Crystal, Space group, Theory, Theoretical energy band gap [eV]
ScHf2Co3, P4/mmm, DFT-r2SCAN, 0.0